Calculated properties

Task: estimate the HSE06 result for neutral V$_{\mathrm{Sn}}$ (next to 3 Ge and 1 Sn) in SnGe (Cm, no. 8) (Ge-rich limit, 36-atom supercell) (remark: doubtful: it includes the strain energy of another functional's geometry).
Answer: defect formation enthalpy ΔH$_{f}$ 2.36 eV

Q: What does OFR2 give for neutral V$_{\mathrm{Mg}}$ (site 1 of 2) in Mg$_{3}$Pd$_{12}$Ag (P4/mmm, no. 123) (32-atom host supercell, chemical potentials taken from the elemental phases) (remark: doubtful: it includes the strain energy of another functional's geometry)?
A: The defect formation enthalpy ΔH$_{f}$ is 3.27 eV.

Q: What does SCAN give for neutral Ca$_{\mathrm{Pd}}$ (site 2 of 4) in CaMg$_{2}$Pd$_{9}$ (P4/mmm, no. 123) (24-atom host supercell, chemical potentials taken from the elemental phases) (remark: doubtful: it includes the strain energy of another functional's geometry)?
A: The defect formation enthalpy ΔH$_{f}$ is -0.71 eV.

Q: What does r²SCAN give for neutral V$_{\mathrm{Nb}}$ in NbCoP (P31m, no. 157) (27-atom host supercell, chemical potentials taken from the elemental phases)?
A: The defect formation enthalpy ΔH$_{f}$ is 1.54 eV.

Task: estimate the r²SCAN result for neutral Se$_{\mathrm{i}}$ in CaLa$_{3}$Se$_{4}$ (Cmmm, no. 65) (32-atom host supercell, chemical potentials taken from the elemental phases).
Answer: defect formation enthalpy ΔH$_{f}$ 0.59 eV

Q: What does PBEsol give for neutral V$_{\mathrm{Al}}$ (next to 1 Cu and 3 Pt) in PtCuAl$_{4}$ (C2/m, no. 12) (36-atom host supercell, chemical potentials taken from the elemental phases) (remark: doubtful)?
A: The defect formation enthalpy ΔH$_{f}$ is 2.35 eV.

Task: estimate the HSE06 result for neutral La$_{\mathrm{i}}$ in Ba$_{3}$LaAg$_{4}$ (P4/mmm, no. 123) (32-atom host supercell, chemical potentials taken from the elemental phases) (remark: doubtful: it includes the strain energy of another functional's geometry).
Answer: defect formation enthalpy ΔH$_{f}$ 2.26 eV

Q: What does PBEsol give for neutral Sb$_{\mathrm{As}}$ in Ga$_{4}$AsSb$_{3}$ (P$\bar{4}$m2, no. 115) (32-atom host supercell, chemical potentials taken from the elemental phases)?
A: The defect formation enthalpy ΔH$_{f}$ is 0.24 eV.

Task: estimate the MACE-MPA-0 (machine-learned potential) result for neutral Au$_{\mathrm{Zn}}$ in Zr$_{3}$RhNiAuZn$_{3}$ (P3, no. 143) (27-atom host supercell, chemical potentials taken from the elemental phases).
Answer: defect formation enthalpy ΔH$_{f}$ -0.04 eV

Q: What does PBEsol give for neutral Al$_{\mathrm{Ti}}$ in TiAl$_{3}$N$_{4}$ (I4/mmm, no. 139) (40-atom host supercell, chemical potentials taken from the elemental phases)?
A: The defect formation enthalpy ΔH$_{f}$ is 0.12 eV.

Q: What does PBEsol give for neutral H$_{\mathrm{i}}$ in YRuP (P$\bar{6}$2m, no. 189) (27-atom host supercell, chemical potentials taken from the elemental phases)?
A: The defect formation enthalpy ΔH$_{f}$ is 0.05 eV.

Task: estimate the LDA result for neutral Hg$_{\mathrm{i}}$ in CdHg$_{2}$Te$_{3}$ (Pmm2, no. 25) (24-atom host supercell, chemical potentials taken from the elemental phases) (remark: doubtful: it includes the strain energy of another functional's geometry).
Answer: defect formation enthalpy ΔH$_{f}$ 0.90 eV